formula; space group; case; functional; remark; result
Mo(110) surface with a 1/2 ML (2×1) oxygen overlayer in threefold sites; -; "F atom (bonded to 3 Mo of the surface; one of 2 alike) of reacted ClF3 (split into Cl (on Mo) and 3 × F (on Mo)), coverage 0.89 per nm²"; PBEsol ΔSCF on r2SCAN+rVV10 geometries; "not checked against measurements; other products may be lower"; ΔEB(F 1s) + Φ(adsorbate-free surface), relative to the average over 3 F bonded to Cl in gaseous ClF3 -3.40 eV
single W adatom on Cu(1 ML, pseudomorphic)/Rh(111); -; -; r2SCAN+rVV10; "this method missed its lab check on metal adatoms; the adatom is metastable, as it's lower once it enters or rearranges the surface; it's partly embedded in the top layer; the slab's magnetism may be an artefact; the added element's arrangement is assumed"; ΔE_ads from the free atom (negative = exothermic) -5.182 eV
galena (PbS); -; H_S center; r2SCAN+rVV10 with HSE06 band edges + a hydrogenic model with r2SCAN's band mass; "spin-orbit coupling matters here, and is left out; this method missed its lab check"; "donor level (0/+1) above Ev 0.80 eV; donor level (0/+1) below Ec 0.00 eV"
oxygen vacancy near the interface between Al2O3 and As-terminated GaAs(001); -; 2.2 Å into the amorphous Al2O3 from interface 1, the upper As-terminated (001) face of GaAs against Al2O3, at a site bonded to 4 Al; r²SCAN; "one site in one model; shallow levels aren't counted; a nearby site is lower; a lower state of another sort isn't counted; includes a wider rearrangement of the stack; a lower structure may be missing"; "charge state with minimum formation energy at the GaAs VBM 2 e; stable charge state at the CBM of GaAs 0.00 e"
gaseous Zr(OMe)4(CO); -; name: carbonyltetramethoxozirconium; binary-encounter-Bethe (BEB) theory on G0W0 levels//ωB97X-D3(BJ); not checked against measurements; "total electron ionization (EI) cross-section maximum 27.6 Å²; position of the maximum in the electron ionisation cross-section 82 eV"
α-quartz SiO2; P3221, #154; Hf_Si-Hf_Si, in its lowest form at each charge; HSE06; not checked against measurements; "V_rel (q = -1, EF = VBM) 50.2 Å3; relaxation volume for q = -1, EF at the CBM 33.4 Å3"
cobalt silicide (CoSi); P213, #198; freestanding 0.62-nm-thick (110)-oriented thin film, 12 atomic layers, both faces Si-terminated and cut 0.58 Å above the next Co/Si layer, with 3.7 Cl atoms/nm² adsorbed in an ordered layer on the top face; r²SCAN; "this method missed its lab check on elements' work functions; magnetic here, unlike the bulk, perhaps spuriously"; WF (avg. of top and bottom faces) 4.79 eV
Si–N bond-breaking reaction between H3PO4 and Si(OH)3-NHSiH3 (silicon nitride in the cluster approximation) under aqueous conditions; -; 4 further explicit waters, etchant at 1 mol/L, associative path; r2SCAN-D4/SMD//B3LYP-D4; "this method missed its lab check; the change with temperature is unreliable; ωB97M-V's Si-N barriers are far below those from measured etch rates"; "log10(k_Eyring/s⁻¹) per bond at 80 °C with 1 mol/L etchant 5.9; log10(k_Eyring/s⁻¹) per bond at 160 °C with 1 mol/L etchant 5.3"
an O vacancy near the interface of Al2O3 on Ge(001); -; 0.4 Å into the amorphous Al2O3 from interface 1, the upper (001) face of Ge against Al2O3; r²SCAN; "one site in one model; shallow levels aren't counted"; single stable charge state over the full range of EF in the Ge gap 0.00 e
hafnium zirconium oxide (HfZrO4); Pc, #7; W_Hf-V_O, polar orthorhombic phase, Hf and Zr in alternate (001) planes, charge -1, spin 1/2, on the O site with 1 Hf and 2 Zr at a mean 2.11 Å, about C1 symmetry, nucleus: Zr with 6 O at 2.15 to 2.40 Å and 1 W at 2.81 Å, 2.81 Å from the atom with the most spin; HSE06; "hardly checked against measurements for such a metal; this charge is never the stable one; the ground state is unsure; the isotropic part lacks core polarization"; ⁹¹Zr anisotropic hyperfine coupling constant b (A∥ = a + 2b) 1.78 MHz
monoclinic ZrO2; -; Ta_Zr-V_O, in its lowest form at each charge; HSE06; "its two charges lie on unlike sites or axes; not checked against measurements"; "donor level (0/+1) above Ev 4.40 eV; pressure coefficient of the (+1/0) charge transition level with respect to the valence band edge 1 meV/GPa; linear pressure coefficient of E_CBM − ε(+1/0) -4 meV/GPa"
tungsten silicide (WSi2); I4/mmm, #139; C_i center, another low site, C next to 2 W and 4 Si, 1.61 Å from the nearest ideal W site; PBEsol on rescaled r2SCAN geometries; not checked against measurements; relative energy E_rel with respect to the site most favoured by r2SCAN (C with 3 Si and 2 W neighbours, no zero-point correction) 0.08 eV
(0001) face of beta-Si3N4 carrying 6.0 NH2 and 6.0 NH groups per square nanometer; -; "etch step (*N)GeF3 + HF(g) → *NH + GeF4(g) (HF breaking the last Ge-N back bond; once the site has reacted with 2 HF; Ge in place of the reacting Si atom; the site also has a dative bond to *NH; the site also has a dative bond to *NH2), 1.50 nm² cell"; HSE06-D3(BJ)//r2SCAN+rVV10; "r2SCAN+rVV10 missed its lab check on barriers; a higher saddle may lie on the way; other bonds change too; the by-product is still bonded; the reference surface relaxed to a lower form"; backward barrier from the surface-bound products 1.87 eV
second intermediate of the Si(NHSiH3)(OH)2–NHSiH3 cluster (modelling silicon nitride) during acid hydrolysis of its Si–N bond with H3O⁺ in water; -; "3 further explicit waters, etchant at 1 mol/L, associative path; at this point: adduct"; ωB97M-V/SMD//B3LYP-D4; -; "Wiberg bond order (WBO) of the silicon–nitrogen bond to the leaving group 0.40; charge of the departing N atom in the intrinsic atomic orbital basis -0.93 e"
amorphous In-Ga-Zn-O (In:Ga:Zn = 3:1:1); -; "In atom (bonded to 5 O and 1 H; to 6 O without the defect; 2.04 Å from the defect) at an O vacancy holding one H (charge +1; as H on metal; the missing O was bonded to 4 In; nearest metals In at 2.1 Å, In at 2.2 Å, In at 2.6 Å, In at 2.6 Å and In at 3.7 Å)"; LAK on r2SCAN geometries; "such values missed their lab check, which had only other elements; a learned potential made the glass"; QCC C_Q for In-115 153 MHz
reaction Al(iPr-amd)(CH3)* → Al(iPr-amd)* + CH3* on Co(0001); -; iPr-amd: N,N'-diisopropylacetamidinate; harmonic transition-state theory on rev-vdW-DF2; this method missed its lab check on barriers; "log10 of the forward rate constant in s⁻¹ at 200 °C -3.2; log10 of the forward rate constant in s⁻¹ at 300 °C -0.5; log10 of the forward rate constant in s⁻¹ at 400 °C 1.4; base-10 logarithm of the per-site reverse rate constant in s⁻¹ at 300 °C and unit coverages -4.8"
gas-phase abstraction Ni(Me-amd)2 + H → Ni(CH3NC(CH2)NCH3)(Me-amd) + H2; -; Me-amd: N,N'-dimethylacetamidinate; PW6B95-D3(BJ)//ωB97X-D3(BJ); the same calculation in ωB97M-V missed its lab check on transition metals' reaction enthalpies; enthalpy change of the reaction at 298 K -33.4 kJ mol⁻¹
gallium zinc oxide (amorphous, 1 Ga per 1 Zn); -; "13 O atoms (those within 4 Å of the defect) at an O vacancy holding one H (charge -1; as H on metal; the missing O was bonded to 2 Ga and 1 Zn; nearest metals Ga at 1.8 Å, Ga at 1.8 Å, Zn at 2.4 Å, Zn at 3.0 Å and Zn at 3.3 Å)"; r²SCAN; "not checked against measurements; a learned potential made the glass; metals trap two of the electrons; without the cell's charged background, about 0.2 eV higher per unit of positive charge"; mean initial-state ΔEB(O 1s) relative to the same atoms with no defect -0.15 eV
Cl on O's site in amorphous In-Ga oxide (In:Ga = 1:5); -; at an O site originally bonded to Ga at 1.91 Å, Ga at 2.06 Å, Ga at 2.07 Å, In at 2.33 Å; r²SCAN; "a learned potential made the glass; not checked against measurements; one site in one model; includes a lasting rearrangement of the glass"; Fermi level, counted upwards from the conduction band minimum, at which the ion takes two electrons and parts into a neutral O vacancy and a distant ion (charge +1) 0.82 eV
the reaction TaBr5* + Si* → TaBr4* + SiBr* on Si-terminated TaSi2(10-12) precovered with 11.8 Si per nm²; -; 1.53 nm² cell; RPBE//rev-vdW-DF2; the surface itself rearranges; Ea relative to separately adsorbed reactants 0.40 eV
hydroxylated hexagonal La2O3(0001), with 10.0 OH per nm²; -; "C atom (in C9H24N3Zr; bonded to 3 H and N; one of 3 alike) of the adsorbed product of the step O-H* + Zr(NEtMe)4 → O-Zr(NEtMe)3* + HNEtMe, coverage 0.83 per nm²"; r2SCAN on r2SCAN+rVV10 geometries; "one of several forms of this termination; the surface is metastable, as it has a lower form; the product may have lower forms; a little less sure, as it converged slowly"; "C Bader charge (core-hole state, incl. hole charge) -0.75 e; Bader electrons gained by the adsorbate upon core-hole creation (overestimates the charge transfer) 0.12"
Cl2 on aminated m-HfO2(001) with 3.8 nm⁻² of bridging NH2 and 3.8 nm⁻² of bridging OH; -; coverage 0.95 per nm², intact; r2SCAN+rVV10; "the surface is metastable, as it has a lower form; at best metastable, as a reacted form is lower in r2SCAN+rVV10; a bond of the surface opens"; "length of the shortest adsorbate-to-surface Cl-Hf bond 2.69 Å; length of the shortest adsorbate-to-surface Cl-N bond 2.09 Å; smallest H-acceptor separation among surface-donated N-H···Cl hydrogen bonds 2.58 Å; largest change in Cl-Cl bond length on adsorption 0.326 Å"
reaction Ir(EtCp)(CO)2* → Ir(cyclo[C(CHCH3)CHCHCHCH])(CO)2* + H* on Ir(111) precovered with 5.6 CO per nm²; -; 1.61 nm² cell; optB88-vdW//rev-vdW-DF2; "the same calculation in rev-vdW-DF2 missed its lab check on clean surfaces' barriers; it binds differently on the clean surface"; ETS(covered) − ETS(clean), both relative to the gas phase 1.12 eV
initially bare Si(111), with adatoms and rest atoms (2×2), then modified (added H: 1.3 per nm²); -; recoil ejection of SiH from the surface, kick along the outward normal to the group SiH as a whole, which has 3 Si-Si bonds to the surface and whose Si lies 1.49 Å below the highest atom, 1.54 nm² cell at 0 K; PBEsol on r2SCAN geometries; the same calculation in r2SCAN missed its lab check on differences between elements' cohesive energies; unrelaxed removal energy of neutral SiH (all atoms fixed) 6.90 eV
N replacing O, plus added H, near the interface of an amorphous Al2O3 layer on amorphous InGa3Zn2O8; -; 2.5 Å into the amorphous InGa3Zn2O8 from interface 1; HSE06; "one site in one model; the passivant doesn't stay bonded at the defect"; "net magnetic moment (spin only) in charge state +5 1 μB; maximum Hirshfeld spin moment on a single atom (N), charge state +5 0.52 μB"
bilayer of GaSe-type GaInTe2 (Te-In-Ga-Te from the bottom) on GaSe-type GaInTe2 (Te-Ga-In-Te from the bottom) in AbbA BaaB stacking; -; sites lettered from the bottom, anions in capitals; optB86b-vdW; "not checked against measurements; sensitive to the choice of valence shells"; vertical distance between the nearest atomic planes of adjacent layers 3.327 Å
orthorhombic YF3; Pnma, #62; Ca_Y center, with the pure elements as reservoirs; HSE06; "a lower state may be missing; a hybrid suits this metal reservoir poorly; not checked against measurements"; "formation energy ΔEf with the Fermi level at the center of the bandgap 2.37 eV; stable charge state q at midgap EF -1 e; defect formation energy ΔHD,q (q = +1, EF = EV) 6.09 eV; defect formation energy ΔHD,q (q = 0, EF = EV) 6.44 eV; defect formation energy ΔHD,q (q = -1, EF = EV) 7.49 eV"
rupture of the Si–N linkage upon H2PO4⁻ attack on Si(NHSiH3)(NH2)2–NH2 (a molecular model of silicon nitride) in aqueous media; -; 3 further explicit waters, etchant at 1 mol/L, associative path; ωB97M-V/SMD//B3LYP-D4; "this method missed its lab check; the change with temperature is unreliable; ωB97M-V's Si-N barriers are far below those from measured etch rates"; "Gibbs free energy of activation ΔG‡ at 80 °C for the greatest climb from the reactants or any previously reached minimum 40.0 kJ mol⁻¹; log10(k_Eyring/s⁻¹) per bond at 80 °C with 1 mol/L etchant 6.9; Gibbs free energy of activation ΔG‡ at 160 °C for the greatest climb from the reactants or any previously reached minimum 56.3 kJ mol⁻¹; log10(k_Eyring/s⁻¹) per bond at 160 °C with 1 mol/L etchant 6.2"
the gas-phase ligand exchange MoO2(acac)2 + Al(CH3)2Cl → MoO2(acac)Cl + Al(acac)(CH3)2; -; acac: acetylacetonate; ωB97X-D3(BJ); -; "distance between the Mo and O atoms of the reacting bond in the first reactant 2.00 Å; Mayer bond order of the first reactant's reacting molybdenum–oxygen bond 0.95; first reactant's Hirshfeld charge on molybdenum 0.93 e; internuclear distance of the reacting Al–Cl bond in the second reactant 2.11 Å; Mayer bond order of the second reactant's reacting aluminum–chlorine bond 1.14; q_Hirshfeld(Al) in reactant 2 0.58 e"
alpha-Al2O3; R-3c; Zr on Al's site next to interstitial H, charge +1, spin 1/2, about C1 symmetry, nucleus: Zr with 1 H at 1.93 Å and 6 O at 1.99 to 2.14 Å, part of the defect, 1.93 Å from the atom with the most spin; DD-PBE0 on HSE06 geometries; "this charge is never the stable one; the isotropic part is numerically unsure by about 3 MHz; the isotropic part lacks core polarization"; isotropic component of the ⁹¹Zr hyperfine tensor -59.7 MHz
otherwise hydrogen-covered germanium (110) surface; -; "reaction SiH2CH3* + H* → SiH2* + CH4(g) (elimination from an adsorbed fragment; the group's CH3 leaves with the other site's H) at two bonded surface atoms (Ge-SiH2CH3 and Ge-H), 1.36 nm² cell"; RPBE//r2SCAN+rVV10; "not checked against measurements; other bonds change too"; backward barrier from the adsorbed products 1.59 eV
Ni2Al3; P-3m1; Re migration by the vacancy mechanism, on Al's site, paired with a vacancy of Al, rich limits set by the pure elements or spontaneous vacancies, ignoring other compounds; PBEsol on r2SCAN geometries; "the same calculation in r2SCAN missed its lab check; diffusion in real samples may be far faster"; "activation energy for diffusion including vacancy formation in the nickel-rich limit 3.15 eV; activation energy for diffusion including vacancy formation in the aluminum-rich limit 4.18 eV"